Task: estimate the transition-state theory on rev-vdW-DF2//r2SCAN+rVV10 (no better than guessing on published processes) result for the initial uptake of (2,4-dimethylpentadienyl)(ethylcyclopentadienyl)ruthenium after the inhibitor acetylacetone (enol) (100 Pa; a full layer wherever it stays) on bare Ru(0001) versus methylated amorphous SiO2 (a model of SiOCH), with 2.8 Si-CH3 and 1.4 OH per nm² (p_precursor = 10 Pa) (remark: this method missed its lab check on sticking probabilities; first steps on ideal surfaces, not a film's selectivity; one patch of a glass that a learned potential made; the limits are for a further step that takes 1 s or no time; the slab may have a lower form; this approach missed its lab check on selectivity; uptake on Ru(0001) may be too high; uptake on SiOCH may be too low).
Answer: lower bound on the uptake rate on Ru(0001) relative to that on SiOCH at 150 °C, as log10 -1.1 and upper limit of log10(R_Ru(0001)/R_SiOCH) for uptake at 150 °C 0.3